Compound	Space group	Case	Functional	Remark	Result	expt.
cerussite (PbCO3)	Pnma	+2% biaxial strain in the (001) plane, other dimensions held	r2SCAN+rVV10	-	hole mass (harmonic mean over directions) 1.681 m_e; energy relative to the unstrained cell 4.217 meV/atom; mean in-plane stress, positive in tension 2.889 GPa	-
ordered Mg₀.₅Zn₀.₅O	I4₁/amd	+0.5% strain applied along the [100] axis	PBEsol+D3	-	volume 9.4 Å³/atom	-
cubic Rb₂SnBr₆	-	+1.5% equibiaxial strain in (110)	DFT (r2SCAN)	-	volume 35.2 Å³/atom	-
Al2AsSb	F-43m	-1.5% biaxial strain in the (001) plane	DFT (PBEsol)	-	mean electron effective mass 0.10 m_e	-
ordered Sn₀.₂₅Ge₀.₇₅Se	P-1	-	rev-vdW-DF2	-	calculated band gap 0.66 eV	-
ordered MoSe₁.₅Te₀.₅	P3m1	at 4 GPa	rev-vdW-DF2	-	lattice constant a 3.313 Å; lattice constant c 12.71 Å; density 7.645 g/cm³; mean distance to the nearest neighbour 2.558 Å; mean distance from the Mo site to its 6 nearest neighbours 2.573 Å	-
rock-salt BaSe	Fm-3m	at 1 GPa	vdW-DF2	-	calculated smallest direct gap 2.697 eV	BaSe (NaCl type, Fm-3m) at ambient pressure: smallest direct gap 3.66 eV (single crystal, 2 K, direct gap at X point)
B2 FeSi	-	-	DFT (PBEsol)	-	volume 10.3 Å³/atom	-
Ir2 Nb1 O8 Ru1	Cmm2	-	optB88-vdW	doubtful: it includes the strain energy of another functional's geometry	formation energy -1.63 eV/atom	-
Cs2 P2 Si1	Ibam	uniaxially strained by -1.5% along [010], zero transverse strain	DFT (r2SCAN)	-	calculated smallest direct gap 1.845 eV	-
As2 Be1 Te1 Y2	P-6m2	keeping the BeLa₂As₂Te lattice	DFT (r2SCAN)	-	hole mass (harmonic mean over directions) 0.381 m_e	-
Ga2 Ge1 O7 Si1	Cm	-	SevenNet-l3i5 (machine-learned potential)	-	formation energy -1.99 eV/atom	-
Ge2 Ta1 Zr1	Pmmm	-	DFT (PBE)	-	elastic Debye temperature 315.6 K	-
Bi1 F1 S2 Sr1	P4/nmm	-	PET-MAD-S 1.6+D3(BJ) (machine-learned potential)	-	formation energy -2.10 eV/atom	-
FeCoMnNi	Pmmm	+2% uniaxial strain along [100]	MEAM (force field)	-	energy relative to the unstrained cell 1.875 meV/atom; uniaxial stress, positive in tension 2.666 GPa	-
K2NaGaP2	Ibam	+1.5% uniaxial strain along [010]	PBE+D4	-	calculated band gap 1.34 eV	-
NbTa2Ge2Si4	C2	-	MACE-MPA-0 (machine-learned potential)	-	shear modulus (Hill average) 133.7 GPa; Young's modulus (Hill average) 333.7 GPa; Poisson's ratio (Hill average) 0.248; longitudinal speed of sound in a polycrystal 6.756 km/s; transverse speed of sound in a polycrystal 3.912 km/s; elastic Debye temperature 523.6 K	-
Bi1 Cl4 Cu1	Cmmm	-	DFT (r2SCAN)	-	volume 25.3 Å³/atom	-
Ge1 Sc2 Se1 Te3	-	2D slab, in-plane ε_xx = ε_yy = +0.5%	rev-vdW-DF2	doubtful	electron affinity 4.86 eV	-
Al1 As2 Ga2 Sb1	Imm2	-2.25% strain applied along the [100] axis	DFT (PBEsol)	-	volume 24.4 Å³/atom	-
WMo	Cmme	at 3 GPa	vdW-DF-cx	-	lowest optical phonon at the zone centre (negative if imaginary) 107.4 cm⁻¹	-
Cl2 Co1	-	2D slab, uniaxially strained by +0.75% along a shortest lattice vector	DFT (PBEsol)	-	lowest optical phonon at the zone centre (negative if imaginary) 155.7 cm⁻¹	-
Hf1 O6 Pb2 Ti1	P4mm	at 5 GPa	PW91	-	calculated smallest direct gap 1.956 eV	-
ordered Sn₀.₁₂₅Si₀.₃₇₅Ge₀.₅	P3m1	+0.5% equibiaxial strain in (11-20)	PET-OMat-S (machine-learned potential)	-	volume 24.1 Å³/atom	-
trigonal Se	P3221	+1% biaxial strain in the (0001) plane	MACE-MPA-0+D3(BJ) (machine-learned potential)	doubtful: it relaxed to a cell whose proportions differ from the given one's by over 8%	energy relative to the unstrained cell 0.435 meV/atom; mean in-plane stress, positive in tension 0.239 GPa	-
α-Ti	P63/mmc	+2.4% biaxial strain in the (0001) plane	DFT (PBE)	-	lowest optical phonon at the zone centre (negative if imaginary) 133.2 cm⁻¹	-
GaAlAsSb	Pmm2	-	DFT (PBE)	without LO-TO splitting	highest zone-center phonon frequency 334 cm-1	-
Ga3 In3 P4 Sb2	Cm	-	PET-MAD-S 1.6+D3(BJ) (machine-learned potential)	-	elastic Debye temperature 289.6 K	-
NbWSe4	-	sheet, +1.5% biaxial strain in its plane	PBE+SOC	-	work function 5.36 eV	-
As1 In1 Pd5	P4/mmm	+3% equibiaxial strain in (001)	DFT (PBEsol)	-	strain normal to the (001) plane -3.155 %	-
Mn3 Ni1	Pm-3m	-	MACE-MPA-0 (machine-learned potential)	-	volume 11.3 Å³/atom	-
Lu1 O7 Sc1 Si2	C2/m	C2 configuration, 67% heteroatomic pairs	WC	doubtful: a label or description may not fit the structure that was computed	calculated band gap 4.53 eV	-